Calculated properties

crystal & space group & theory & result \\
\hline
cubic PbHfO3 & Pm-3m & DFT-PBE & shear modulus (VRH average) 86.04 GPa; E_Hill 220.1 GPa; elastic constant C11 324.4 GPa; elastic constant C12 86.47 GPa; elastic constant C44 69.11 GPa \\
AlMoN2 & P3m1 & PET-OMAD-S (machine-learned potential) & shear modulus (VRH average) 43.00 GPa; E_Hill 121.6 GPa; elastic constant C11 321.0 GPa; elastic constant C12 208.7 GPa; elastic constant C13 142.6 GPa; elastic constant C33 492.2 GPa \\
BiAgSbI & R3m & MACE-MPA-0+D3(BJ) (machine-learned potential) & shear modulus (VRH average) 5.94 GPa; E_Hill 16.56 GPa; elastic constant C11 42.28 GPa; elastic constant C12 20.73 GPa; elastic constant C13 18.90 GPa; elastic constant C33 33.54 GPa \\
GaSc5N6 & P-6m2 & PET-OMat-S (machine-learned potential) & shear modulus (VRH average) 70.00 GPa; E_Hill 182.8 GPa; elastic constant C11 217.2 GPa; elastic constant C12 146.9 GPa; elastic constant C13 97.34 GPa; elastic constant C33 295.6 GPa \\